Calculated properties

formula & space group & method & E_form [eV per atom] \\
\hline
Cs2PdC2 (cesium palladium carbide) & No. 164 & r2SCAN+rVV10 & 0.0 \\
D03-type vanadium-gallium & - & PBE & -0.1 \\
Na2Fe7F18 & P1 & r2SCAN+U & -2.6 \\
Dy-Pd-Pt-In compound DyPdPtIn & No. 129 & PBE & -0.9 \\